First-principles data

## clean molybdenum (110) surface, reaction Mo(CO)6 → Mo(CO)6* (between the inhibitors) at a full inhibitor layer of 2,2,6,6-tetramethyl-3,5-heptanedione (enol) (bound by Hthd → C11H19O2* + ½ H2; 1.3 per nm²), cell footprint 1.54 nm²
optB88-vdW//r²SCAN+rVV10 results
remark: not checked against measurements; the top may be a constrained point on the way into the layer
transition-state energy relative to the separated reactants: -0.43 eV
barrier height measured from the adsorbed state: 0.15 eV

## clean copper (111) surface, reaction Ru(EtCp)2 → C14H17Ru* + H* (by C-H scission; Ru(EtCp)2 = bis(ethylcyclopentadienyl)ruthenium) at a full inhibitor layer of diethyl sulfide (bound by Et2S → C4H9S* + ½ H2; 2.7 per nm²), less one molecule per cell,, cell footprint 1.48 nm²
optB88-vdW//r²SCAN+rVV10 results
remark: not checked against measurements; the inhibitors move aside, over an unknown barrier
transition-state energy relative to the separated reactants: 0.49 eV
barrier height measured from the adsorbed state: 1.67 eV
change in transition-state energy on inhibition, inhibited minus uninhibited, most favourable site on each surface: 0.31 eV
reaction energy from the separated reactants to the adsorbed products: -0.41 eV

## a-Si3N4 surface bearing 4.3 NH2 groups and 4.3 NH groups per nm², reaction N-H* + Hf(MeCp)2Me(OMe) → N-Hf(MeCp)2Me* + MeOH (Hf(MeCp)2Me(OMe) = methoxo(methyl)bis(methylcyclopentadienyl)hafnium) at a full inhibitor layer of acetic acid (bound by AcOH + NH2* → C2H3O2* + NH3; 4.3 per nm²), less one molecule per cell,, cell footprint 1.16 nm²
rev-vdW-DF2//r²SCAN+rVV10 results
remark: not checked against measurements; a spectator ligand has slipped on or left its metal; its edge-sharing tetrahedra may be unusually reactive; one patch of a glass that a learned potential made; the slab has a lower form
transition-state energy relative to the separated reactants: 1.58 eV
barrier height measured from the adsorbed state: 2.53 eV
change in transition-state energy on inhibition, inhibited minus uninhibited, most favourable site on each surface: 1.50 eV
reaction energy from the separated reactants to the adsorbed products: 1.30 eV
reaction energy between isolated reactants and isolated products: 1.66 eV

## bare Ru(0001), reaction Ru(tmm)(CO)3 → Ru(tmm)(CO)2* + CO* (Ru(tmm)(CO)3 = tricarbonyl(trimethylenemethane)ruthenium) at a full inhibitor layer of methanesulfonic acid (bound by MeSO3H → CH3SO3* + ½ H2; 5.7 per nm²), 1.57 nm² cell
r²SCAN+rVV10 results
remark: not checked against measurements; a structure isn't fully relaxed; an inhibitor lifts off the surface, over an unknown barrier; from a constrained structure, not a true saddle; includes a rearrangement of the surface; the inhibitors move aside, over an unknown barrier
transition-state energy relative to the separated reactants: 4.51 eV
barrier height measured from the adsorbed state: 4.92 eV
change in transition-state energy on inhibition, inhibited minus uninhibited, most favourable site on each surface: 8.45 eV

## porous OSG low-k dielectric (SiCOH) with Si:CH3 = 3:2 (represented by Si27C18O45H54), reaction Si-O + HBr → Si-Br + H-O of one molecule with one Si-O bond, at one Si–O–Si linkage of 133°, 1.64 Å breaking bond selected for a low-energy saddle point, target Si bonded to 3 O and 1 C, leaving O to 2 Si
r²SCAN on r²SCAN+rVV10 geometries results
remark: barely checked against measurements; the glass is a bond-switching model; probably about 0.2 eV too low, to judge by coupled cluster on molecules
relative TS energy ΔETS (w.r.t. the gas-phase reactant and guest-free glass): 1.07 eV
transition-state energy above the molecule's lowest state beside the bond: 1.29 eV

## a-Si:H with C_H = 10 at.% (simulation cell: H12Si108), reaction Si-H + HF → Si-F + H2 of one molecule with one Si-H bond, at one representative 1.5 Å bond, attacked Si with bond lengths Si–H 1.50 Å and Si–Si 2.30, 2.30 and 2.36 Å, leaving H bonded to 1 Si
PBE0-D3(BJ) on r²SCAN+rVV10 geometries results
remark: barely checked against measurements; a learned potential made the glass; some cells of the glass have a lower form; probably about 0.2 eV too low, to judge by coupled cluster on molecules
relative TS energy ΔETS (w.r.t. the gas-phase reactant and guest-free glass): 1.37 eV

## amorphous SiO2 surface bearing 4.1 OH groups per nm², reaction O-H* + RuCp2 → O-Ru(C5H5)* + CpH (RuCp2 = bis(cyclopentadienyl)ruthenium) at a full inhibitor layer of bis(dimethylamino)dimethylsilane (bound by SiMe2(NMe2)2 + H* → SiC4H12N* + C2H7N; 2.1 per nm²), less one molecule per cell,, cell footprint 1.45 nm²
rev-vdW-DF2//r²SCAN+rVV10 results
remark: not checked against measurements; one patch of a glass that a learned potential made; the reference layer relaxed to a lower form; the slab has a lower form
transition-state energy relative to the separated reactants: 1.71 eV
barrier height measured from the adsorbed state: 2.34 eV
change in transition-state energy on inhibition, inhibited minus uninhibited, most favourable site on each surface: 1.07 eV
reaction energy from the separated reactants to the adsorbed products: 0.91 eV
reaction energy between isolated reactants and isolated products: 2.09 eV

## amorphous InGaZnO4 surface bearing 6.9 OH groups per nm², reaction O-H* + Hf(NMe2)4 → O-Hf(NMe2)3* + HNMe2 (Hf(NMe2)4 = tetrakis(dimethylamido)hafnium) at a full inhibitor layer of aniline (bound by aniline + OH* → C6H6N* + H2O; 4.3 per nm²), less one molecule per cell,, cell footprint 1.16 nm²
optB88-vdW//r²SCAN+rVV10 results
remark: not checked against measurements; one patch of a glass that a learned potential made; the slab has a lower form
transition-state energy relative to the separated reactants: -0.26 eV
barrier height measured from the adsorbed state: 0.91 eV
change in transition-state energy on inhibition, inhibited minus uninhibited, most favourable site on each surface: 1.74 eV
reaction energy from the separated reactants to the adsorbed products: -0.99 eV
reaction energy between isolated reactants and isolated products: -0.97 eV